[HSE06 on r2SCAN geometries] ScN [#225], cleavage along the (100) plane, interlayer spacing 2.25 Å at the cut, mixed Sc/N termination on both faces (remark: not checked against measurements): relaxed work of separation W_sep in the 1×1 surface cell (both surfaces combined) = 2.61 J/m2
[PBEsol on rescaled r2SCAN geometries] CuAu [#123], cleavage along the (110) plane, CuAu-type (L1_0), complementary Cu and Au terminations, layers 1.42 Å apart before cleavage (remark: not checked against measurements): relaxed work of separation W_sep in the 1×1 surface cell (both surfaces combined) = 3.00 J/m2, ideal work of separation W_sep to create two unrelaxed surfaces = 3.21 J/m2, ideal cleavage strength (rigid separation, estimated at the opening where the r2SCAN stress peaks) = 19.5 GPa
[r2SCAN] Ir [#225], cleavage fracture on a (111) plane decorated with S_Ir substitutional defects, 3.91 S atoms/nm² (1 per 4 primitive surface cells), charge-neutral supercell, cleaved between atomic layers 2.22 Å apart (remark: not checked against measurements): relaxed work of separation W_sep (both surfaces combined) = 3.43 J/m2
[PBEsol on rescaled r2SCAN geometries] IrAl [#221], cleavage along the (111) plane, for a stepped cleave in a cell measuring 4.23 by 7.33 Å (remark: not checked against measurements; may be of another magnetic state): relaxed W_sep (two-surface total, lowest-energy r2SCAN geometry found) = 5.07 J/m2
[r2SCAN+rVV10 on r2SCAN geometries] SnO₂ [#136], cleavage along the (101) plane, rutile structure, cleaved between atomic layers 1.03 Å apart, both surfaces O-terminated (remark: not checked against measurements): relaxed work of separation W_sep in the 1×1 surface cell (both surfaces combined) = 3.87 J/m2, ideal work of separation W_sep to create two unrelaxed surfaces = 4.63 J/m2, ideal cleavage strength (rigid separation, estimated at the opening where the r2SCAN stress peaks) = 36.9 GPa
[r2SCAN] TiAl₃ [#139], cleavage along the (100) plane, D0₂₂ structure, cleaved between planes 1.91 Å apart, both faces terminated by Ti and Al (remark: not checked against measurements; r2SCAN probably overstates the clean faces' magnetism): relaxed work of separation W_sep in the 1×1 surface cell (both surfaces combined) = 3.95 J/m2, ideal work of separation W_sep to create two unrelaxed surfaces = 3.97 J/m2, ideal cleavage strength (rigid separation) = 25.7 GPa, critical opening δc at peak cohesive stress = 0.67 Å, unrelaxed work of separation per bond broken = 0.51 eV
[RPBE on rescaled r2SCAN geometries] Sb [#166], cleavage along the (0001) plane, A7-type, interlayer spacing of 2.37 Å at the cleavage plane (remark: not checked against measurements): relaxed work of separation W_sep in the 1×1 surface cell (both surfaces combined) = 0.078 J/m2, ideal work of separation W_sep to create two unrelaxed surfaces = 0.081 J/m2, ideal cleavage strength (rigid separation, estimated at the opening where the r2SCAN stress peaks) = 0.77 GPa
[RPBE on rescaled r2SCAN geometries] Ru [#194], cleavage fracture on a (0001) plane decorated with Ge_Ru substitutional defects, 3.95 Ge atoms/nm² (1 per 4 primitive surface cells), charge-neutral supercell, cleaved between atomic layers 2.13 Å apart (remark: not checked against measurements; may be of another magnetic state): relaxed work of separation W_sep (both surfaces combined) = 3.96 J/m2
[PBEsol on rescaled r2SCAN geometries] RuO₂ [#136], cleavage along the (100) plane, rutile structure, cleaved between atomic layers 0.50 Å apart, both surfaces O-terminated (remark: not checked against measurements): relaxed work of separation W_sep in the 1×1 surface cell (both surfaces combined) = 3.32 J/m2
[r2SCAN] SiO2 [P41212], cleavage on the (001) plane, α-cristobalite structure, cut between atomic planes 0.79 Å apart, with O outermost on both sides, reconstructed in a cell of 4.97 × 9.94 Å (remark: not checked against measurements; may depend on the slab's thickness; the slab may have begun to change phase, so it may depend on the thickness): relaxed W_sep (two-surface total, lowest-energy r2SCAN geometry found) = 1.642 J/m2
[HSE06 on r2SCAN geometries] AlP [#216], cleavage along the (100) plane, for a stepped cleave in a cell measuring 5.47 by 5.47 Å (remark: not checked against measurements; may depend on the slab's thickness): relaxed W_sep (two-surface total, lowest-energy r2SCAN geometry found) = 2.92 J/m2
[r2SCAN] V [#229], cleavage along the (100) plane, fracture between adjacent planes of atoms initially 1.49 Å apart (remark: not checked against measurements; r2SCAN probably overstates the clean faces' magnetism): relaxed work of separation W_sep in the 1×1 surface cell (both surfaces combined) = 5.09 J/m2, ideal work of separation W_sep to create two unrelaxed surfaces = 5.24 J/m2, ideal cleavage strength (rigid separation) = 26.4 GPa, critical opening δc at peak cohesive stress = 0.8 Å, unrelaxed work of separation per bond broken = 0.49 eV